Simulation summary

Experimentally, ZnS (phase not stated) has an electronic permittivity of 5.2 (optical dielectric constant) and a refractive index of 2.37 (bulk value). Experimentally, ZnS (wurtzite, P63mc) has a size of the birefringence of 0.004 (single crystal, at 1400 nm). At the PBE level, 15R-ZnS shows a frequency of the lowest Γ-point optical mode (negative values denote imaginary frequencies) of 42.62 1/cm, a mean electronic dielectric constant ε_∞ of 5.893, an isotropically averaged refractive index n(λ → ∞) of 2.428 and an optical birefringence (extraordinary minus ordinary) of 0.008.
At the PBE level, rutile-type ZnF₂ (under biaxial strain of +0.8% in the (001) plane) shows a frequency of the lowest Γ-point optical mode (negative values denote imaginary frequencies) of 68.89 1/cm.
According to rVV10, InGa3S4 (P3m1) (on the lattice of InGa3Se4) has a frequency of the lowest Γ-point optical mode (negative values denote imaginary frequencies) of 13.20 1/cm.
At the PET-OMat-S (machine-learned potential) level, cubic BaSnO₃ (Pm3̄m) (under uniaxial strain of -0.75% in the [110] direction) shows a frequency of the lowest Γ-point optical mode (negative values denote imaginary frequencies) of 117.1 1/cm.
According to PET-OMat-S (machine-learned potential), NiMo₂ (I4/mmm) has a frequency of the lowest Γ-point optical mode (negative values denote imaginary frequencies) of 125.2 1/cm.
At the MACE-MPA-0 (machine-learned potential) level, MnNiCo₆ (P4/mmm) shows a frequency of the lowest Γ-point optical mode (negative values denote imaginary frequencies) of 127.1 1/cm.
Experiment gives unstrained WS2 (3R, R3m) an electronic permittivity of 6.8 (along c, from reflectance at 0.83 um, at liquid-nitrogen temperature). At the PBE+D3(BJ) level, WS₂ (P6₃/mmc) (under biaxial strain of +1.5% in the (0001) plane) shows a frequency of the lowest Γ-point optical mode (negative values denote imaginary frequencies) of 29.31 1/cm and a mean electronic dielectric constant ε_∞ of 11.79.
At the MACE-MPA-0+D3(BJ) (machine-learned potential) level, TiGeO4 (F-43m) (at 4.5 GPa) shows a frequency of the lowest Γ-point optical mode (negative values denote imaginary frequencies) of -143.4 1/cm.
At the SevenNet-l3i5+D3(BJ) (machine-learned potential) level, tetradymite-type Sb₂SeTe₂ (R3̄m) (under biaxial strain of -1% in the (0001) plane) shows a frequency of the lowest Γ-point optical mode (negative values denote imaginary frequencies) of 42.47 1/cm.
According to PBE, HfTaN2 (P-6m2) (on the lattice of HfWN2) has a frequency of the lowest Γ-point optical mode (negative values denote imaginary frequencies) of 121.1 1/cm.
According to PBEsol, TaNbAl₆ (Cmmm) (under biaxial strain of -2.25% in the (010) plane) has a frequency of the lowest Γ-point optical mode (negative values denote imaginary frequencies) of 149.8 1/cm.
At the GFN1-xTB (tight binding) level, β-tin Si (under uniaxial strain of -1.2% in the [110] direction) shows a frequency of the lowest Γ-point optical mode (negative values denote imaginary frequencies) of 133.6 1/cm.
According to Tersoff (force field), wurtzite ZnO (P63mc) (+1.5% biaxial strain in the (0001) plane) has a frequency of the lowest Γ-point optical mode (negative values denote imaginary frequencies) of 159.9 1/cm.
According to GFN1-xTB (tight binding), zincblende InP (under biaxial strain of +2% in the (001) plane) has a frequency of the lowest Γ-point optical mode (negative values denote imaginary frequencies) of 322.2 1/cm.
At the GFN1-xTB (tight binding) level, dhcp Pd shows a frequency of the lowest Γ-point optical mode (negative values denote imaginary frequencies) of 40.14 1/cm.
According to PET-OMat-S (machine-learned potential), InSbPAs (Pmm2) (remark: doubtful: it relaxed to a cell whose proportions differ from the given one's by over 8%) has a frequency of the lowest Γ-point optical mode (negative values denote imaginary frequencies) of 54.38 1/cm.
According to PET-MAD-S 1.6 (machine-learned potential), a 2D form of TlGaS₂ (both in-plane lattice constants changed by +1%) has a frequency of the lowest Γ-point optical mode (negative values denote imaginary frequencies) of 46.90 1/cm.
According to PET-OMat-S (machine-learned potential), Ti₂SiGe (Pmmm) has a frequency of the lowest Γ-point optical mode (negative values denote imaginary frequencies) of 86.67 1/cm.
According to PBEsol, GaAl2P3 (Imm2) has a frequency of the lowest Γ-point optical mode (negative values denote imaginary frequencies) of 112.2 1/cm.
According to PET-OMAD-S (machine-learned potential), CdHgSSe (P3m1) has a frequency of the lowest Γ-point optical mode (negative values denote imaginary frequencies) of 19.75 1/cm.
According to EAM (force field), Co₄PtNi₂Al (R3̄m) has a frequency of the lowest Γ-point optical mode (negative values denote imaginary frequencies) of 100.1 1/cm.
According to r²SCAN, GaBP₂ (P4̄m2) (under 1.5 GPa pressure) has a frequency of the lowest Γ-point optical mode (negative values denote imaginary frequencies) of 178.7 1/cm.
According to optB88-vdW, TiAs (Fm3̄m) (under biaxial strain of -4.5% in the (001) plane, other dimensions fixed) has a frequency of the lowest Γ-point optical mode (negative values denote imaginary frequencies) of 244.0 1/cm.
At the PBE level, Nb2CN (R-3m) (-0.8% uniaxial strain along [0001]) shows a frequency of the lowest Γ-point optical mode (negative values denote imaginary frequencies) of 166.5 1/cm.